compound & system & functional & remark & log10 of the forward rate constant from the adsorbed state (s⁻¹) at 250 °C \\
\hline
OH-terminated wz-CoO(0001), 5.7 bridge-bonded OH per nm², a model for cobalt's native oxide & reaction O-H* + Mo(C6H6)2 → O-Mo(C6H6)(C6H6·H)*, at a gas pressure of 10 Pa, in a 1.40 nm² simulation cell & transition-state theory on rev-vdW-DF2//r²SCAN+rVV10 & this method missed its lab check on sticking probabilities; a lower path may exist; this method nearly closes the oxide's gap; with estimated vibrations & -1.5 \\
Ru(0001) surface covered by disordered RuO$_{2}$ with 3.8 OH/nm² (Ru native-oxide model) & reaction RuCpEt(CO)2 → Ru(C5H5)(CO)2* + Et* (RuCpEt(CO)2 = dicarbonyl(cyclopentadienyl)(ethyl)ruthenium), at a gas pressure of 10 Pa, in a 1.57 nm² simulation cell & transition-state theory on rev-vdW-DF2//r²SCAN+rVV10 & this method missed its lab check on sticking probabilities; its electronic state is in doubt; one patch of a glass that a learned potential made; with estimated vibrations & 6.0 \\